Compound; Space group; Case; Method; Pair binding energy (positive = bound) for Fermi level in the middle of the gap [eV]; Pair binding energy (positive = bound) for Fermi level at the conduction band minimum [eV]
HfO2; Pca21; Mg on Hf's site next to Sc on Hf's site; DFT-HSE06; -0.28; -0.28